Calculated properties

Crystal; Space group; System; Functional; Remark; ⁵⁹Co principal hyperfine coupling constant (smallest in magnitude) [MHz]; Principal component of A(⁵⁹Co) with intermediate magnitude [MHz]; ⁵⁹Co A-tensor principal component (largest in magnitude) [MHz]; Core-polarisation part of A_iso(⁵⁹Co) [MHz]
Si-I; -; complex of substitutional Zn and interstitial Co, charge -1, spin 1, about C3v symmetry, nucleus: Co with 1 Zn at 2.40 Å and 9 Si at 2.48 to 2.78 Å, part of the defect and with the most spin; HSE06; "transition-metal guests' couplings missed their lab check; the orbital term is left out, and may be large"; -105; -141; -141; -227
HfZrO4; Pc; Co on the Hf site, polar orthorhombic phase, Hf and Zr in alternate (001) planes, charge -3, spin 1, about C1 symmetry, nucleus: Co with 3 O at 2.02 to 2.09 Å, part of the defect and with the most spin; HSE06; "transition-metal guests' couplings missed their lab check; the orbital term is left out, and may be large"; -173; -246; -252; -256